Calculated properties

With DFT (r2SCAN), we obtain for amorphous tungsten-tantalum-iridium (54 at.% W, 38 at.% Ta and 8 at.% Ir) (remark: a learned potential made the glass; some cells are partly ordered; this method failed its lab check) a total thermal conductivity at 300 K of 5.63 W/(m K), an electronic thermal conductivity at 300 K of 5.03 W/(m K) and a vibrational thermal conductivity at 300 K of 0.60 W/(m K).
Calculations on amorphous Mo60Si40 with DFT (r2SCAN) (remark: a learned potential made the glass; this method failed its lab check) yield a total thermal conductivity at 300 K of 4.97 W/(m K), an electronic thermal conductivity at 300 K of 4.30 W/(m K) and a vibrational thermal conductivity at 300 K of 0.67 W/(m K).
With DFT (r2SCAN), we obtain for amorphous tungsten-zirconium-boron (60 at.% W, 24 at.% Zr and 16 at.% B) (remark: a learned potential made the glass; this method failed its lab check) a total thermal conductivity at 300 K of 4.92 W/(m K), an electronic thermal conductivity at 300 K of 4.41 W/(m K) and a vibrational thermal conductivity at 300 K of 0.50 W/(m K).
With DFT (r2SCAN), we obtain for amorphous Ni52Si29Nb19 (remark: a learned potential made the glass; this method failed its lab check) a total thermal conductivity at 300 K of 4.64 W/(m K), an electronic thermal conductivity at 300 K of 3.90 W/(m K) and a vibrational thermal conductivity at 300 K of 0.74 W/(m K).
Calculations on amorphous molybdenum-niobium (64 at.% Mo and 36 at.% Nb) with DFT (r2SCAN) (remark: a learned potential made the glass; this method failed its lab check) yield a total thermal conductivity at 300 K of 7.94 W/(m K), an electronic thermal conductivity at 300 K of 7.10 W/(m K) and a vibrational thermal conductivity at 300 K of 0.83 W/(m K).
With DFT (r2SCAN), we obtain for amorphous molybdenum-titanium-tungsten-boron (44 at.% Mo, 10 at.% Ti, 6 at.% W and 40 at.% B) (remark: a learned potential made the glass; this method failed its lab check) a total thermal conductivity at 300 K of 5.01 W/(m K), an electronic thermal conductivity at 300 K of 4.41 W/(m K) and a vibrational thermal conductivity at 300 K of 0.60 W/(m K).
With DFT (r2SCAN), we obtain for amorphous zirconium-copper-phosphorus (68 at.% Zr, 14 at.% Cu and 18 at.% P) (remark: a learned potential made the glass; this method failed its lab check) a total thermal conductivity at 300 K of 4.64 W/(m K), an electronic thermal conductivity at 300 K of 4.09 W/(m K) and a vibrational thermal conductivity at 300 K of 0.55 W/(m K).
With DFT (r2SCAN), we obtain for amorphous zirconium-titanium (67 at.% Zr and 33 at.% Ti) (remark: a learned potential made the glass; some cells are partly ordered; this method failed its lab check) a total thermal conductivity at 300 K of 5.47 W/(m K), an electronic thermal conductivity at 300 K of 4.82 W/(m K) and a vibrational thermal conductivity at 300 K of 0.65 W/(m K).
With DFT (r2SCAN), we obtain for amorphous molybdenum-nickel-phosphorus (68 at.% Mo, 18 at.% Ni and 14 at.% P) (remark: a learned potential made the glass; this method failed its lab check) a total thermal conductivity at 300 K of 6.08 W/(m K), an electronic thermal conductivity at 300 K of 5.34 W/(m K) and a vibrational thermal conductivity at 300 K of 0.74 W/(m K).
Calculations on amorphous Zr30Cu20Ni20Nb15Ti15 with DFT (r2SCAN) (remark: a learned potential made the glass; this method failed its lab check) yield a total thermal conductivity at 300 K of 5.09 W/(m K), an electronic thermal conductivity at 300 K of 4.44 W/(m K) and a vibrational thermal conductivity at 300 K of 0.65 W/(m K).
With DFT (r2SCAN), we obtain for amorphous tungsten-aluminum-tantalum (75 at.% W, 18 at.% Al and 7 at.% Ta) (remark: a learned potential made the glass; some cells are partly ordered; this method failed its lab check) a total thermal conductivity at 300 K of 4.93 W/(m K), an electronic thermal conductivity at 300 K of 4.42 W/(m K) and a vibrational thermal conductivity at 300 K of 0.51 W/(m K).
Calculations on amorphous Ta4Si with DFT (r2SCAN) (remark: a learned potential made the glass; this method failed its lab check) yield a total thermal conductivity at 300 K of 4.64 W/(m K), an electronic thermal conductivity at 300 K of 4.17 W/(m K) and a vibrational thermal conductivity at 300 K of 0.47 W/(m K).
Calculations on amorphous Ni64Ir18P18 with DFT (r2SCAN) (remark: a learned potential made the glass; this method failed its lab check) yield a total thermal conductivity at 300 K of 6.74 W/(m K), an electronic thermal conductivity at 300 K of 6.11 W/(m K) and a vibrational thermal conductivity at 300 K of 0.63 W/(m K).
Calculations on amorphous zirconium-tungsten (62 at.% Zr and 38 at.% W) with DFT (r2SCAN) (remark: a learned potential made the glass; this method failed its lab check) yield a total thermal conductivity at 300 K of 5.73 W/(m K), an electronic thermal conductivity at 300 K of 5.19 W/(m K) and a vibrational thermal conductivity at 300 K of 0.54 W/(m K).
Calculations on amorphous copper-zirconium-nickel-boron (44 at.% Cu, 29 at.% Zr, 16 at.% Ni and 11 at.% B) with DFT (r2SCAN) (remark: a learned potential made the glass; this method failed its lab check) yield a total thermal conductivity at 300 K of 4.78 W/(m K), an electronic thermal conductivity at 300 K of 4.08 W/(m K) and a vibrational thermal conductivity at 300 K of 0.70 W/(m K).
Calculations on amorphous titanium-tantalum-nickel (59 at.% Ti, 33 at.% Ta and 8 at.% Ni) with DFT (r2SCAN) (remark: a learned potential made the glass; some cells are partly ordered; this method failed its lab check) yield a total thermal conductivity at 300 K of 5.02 W/(m K), an electronic thermal conductivity at 300 K of 4.47 W/(m K) and a vibrational thermal conductivity at 300 K of 0.55 W/(m K).
With DFT (r2SCAN), we obtain for amorphous nickel-hafnium-tantalum (60 at.% Ni, 31 at.% Hf and 9 at.% Ta) (remark: a learned potential made the glass; some cells are partly ordered; this method failed its lab check) a total thermal conductivity at 300 K of 4.69 W/(m K), an electronic thermal conductivity at 300 K of 4.20 W/(m K) and a vibrational thermal conductivity at 300 K of 0.50 W/(m K).
Calculations on amorphous copper-yttrium-aluminum-silicon (56 at.% Cu, 21 at.% Y, 8 at.% Al and 15 at.% Si) with DFT (r2SCAN) (remark: a learned potential made the glass; this method failed its lab check) yield a total thermal conductivity at 300 K of 4.56 W/(m K), an electronic thermal conductivity at 300 K of 4.06 W/(m K) and a vibrational thermal conductivity at 300 K of 0.50 W/(m K).
With DFT (r2SCAN), we obtain for amorphous N50Ta36Si14 (remark: a learned potential made the glass; this method failed its lab check) a total thermal conductivity at 300 K of 1.50 W/(m K), an electronic thermal conductivity at 300 K of 1.01 W/(m K) and a vibrational thermal conductivity at 300 K of 0.49 W/(m K).
With DFT (r2SCAN), we obtain for amorphous copper-tungsten (67 at.% Cu and 33 at.% W) (remark: a learned potential made the glass; the alloy has partly unmixed; some cells are partly ordered; this method failed its lab check) a total thermal conductivity at 300 K of 6.11 W/(m K), an electronic thermal conductivity at 300 K of 5.42 W/(m K) and a vibrational thermal conductivity at 300 K of 0.68 W/(m K).
Calculations on amorphous Zr56P25Ir14Si5 with DFT (r2SCAN) (remark: a learned potential made the glass; this method failed its lab check) yield a total thermal conductivity at 300 K of 3.63 W/(m K), an electronic thermal conductivity at 300 K of 3.21 W/(m K) and a vibrational thermal conductivity at 300 K of 0.43 W/(m K).
Calculations on amorphous nickel-tungsten-nitrogen (52 at.% Ni, 36 at.% W and 12 at.% N) with DFT (r2SCAN) (remark: a learned potential made the glass; this method failed its lab check) yield a total thermal conductivity at 300 K of 5.08 W/(m K), an electronic thermal conductivity at 300 K of 4.55 W/(m K) and a vibrational thermal conductivity at 300 K of 0.53 W/(m K).
With DFT (r2SCAN), we obtain for amorphous Hf60Cu40 (remark: a learned potential made the glass; this method failed its lab check) a total thermal conductivity at 300 K of 4.24 W/(m K), an electronic thermal conductivity at 300 K of 3.80 W/(m K) and a vibrational thermal conductivity at 300 K of 0.44 W/(m K).
With DFT (r2SCAN), we obtain for amorphous Zr63Ti37 (remark: a learned potential made the glass; some cells are partly ordered; this method failed its lab check) a total thermal conductivity at 300 K of 5.30 W/(m K), an electronic thermal conductivity at 300 K of 4.68 W/(m K) and a vibrational thermal conductivity at 300 K of 0.62 W/(m K).
Calculations on amorphous Mo72Ti16Ta12 with DFT (r2SCAN) (remark: a learned potential made the glass; some cells are partly ordered; this method failed its lab check) yield a total thermal conductivity at 300 K of 6.93 W/(m K), an electronic thermal conductivity at 300 K of 6.25 W/(m K) and a vibrational thermal conductivity at 300 K of 0.68 W/(m K).
With DFT (r2SCAN), we obtain for amorphous Cu3Zr (remark: a learned potential made the glass; some cells are partly ordered; this method failed its lab check) a total thermal conductivity at 300 K of 5.31 W/(m K), an electronic thermal conductivity at 300 K of 4.58 W/(m K) and a vibrational thermal conductivity at 300 K of 0.73 W/(m K).
With DFT (r2SCAN), we obtain for amorphous tungsten-yttrium-aluminum-phosphorus (51 at.% W, 20 at.% Y, 12 at.% Al and 17 at.% P) (remark: a learned potential made the glass; the alloy has partly unmixed; this method failed its lab check) a total thermal conductivity at 300 K of 3.54 W/(m K), an electronic thermal conductivity at 300 K of 3.14 W/(m K) and a vibrational thermal conductivity at 300 K of 0.40 W/(m K).
Calculations on amorphous nickel-molybdenum-boron (56 at.% Ni, 21 at.% Mo and 23 at.% B) with DFT (r2SCAN) (remark: a learned potential made the glass; this method failed its lab check) yield a total thermal conductivity at 300 K of 5.99 W/(m K), an electronic thermal conductivity at 300 K of 5.15 W/(m K) and a vibrational thermal conductivity at 300 K of 0.84 W/(m K).
With DFT (r2SCAN), we obtain for amorphous molybdenum-silicon (63 at.% Mo and 37 at.% Si) (remark: a learned potential made the glass; this method failed its lab check) a total thermal conductivity at 300 K of 5.06 W/(m K), an electronic thermal conductivity at 300 K of 4.39 W/(m K) and a vibrational thermal conductivity at 300 K of 0.67 W/(m K).
Calculations on amorphous Zr7B3 with DFT (r2SCAN) (remark: a learned potential made the glass; this method failed its lab check) yield a total thermal conductivity at 300 K of 4.55 W/(m K), an electronic thermal conductivity at 300 K of 3.98 W/(m K) and a vibrational thermal conductivity at 300 K of 0.57 W/(m K).
With DFT (r2SCAN), we obtain for amorphous nickel-iridium-phosphorus (56 at.% Ni, 28 at.% Ir and 16 at.% P) (remark: a learned potential made the glass; this method failed its lab check) a total thermal conductivity at 300 K of 6.81 W/(m K), an electronic thermal conductivity at 300 K of 6.27 W/(m K) and a vibrational thermal conductivity at 300 K of 0.55 W/(m K).
With DFT (r2SCAN), we obtain for amorphous zirconium-tungsten (73 at.% Zr and 27 at.% W) (remark: a learned potential made the glass; this method failed its lab check) a total thermal conductivity at 300 K of 5.76 W/(m K), an electronic thermal conductivity at 300 K of 5.21 W/(m K) and a vibrational thermal conductivity at 300 K of 0.55 W/(m K).